- gadolinium niobate [C2/c]: DFT (LDA) mean electron effective mass 3.55 m_e
- TaSn₃S₄Se₄ [P2/m], neutral sulfur vacancy (V_{S}) (next to 3 Sn), 24-atom host supercell, chemical potentials taken from the elemental phases: SOGGA (remark: doubtful: it includes the strain energy of another functional's geometry) formation energy 1.7 eV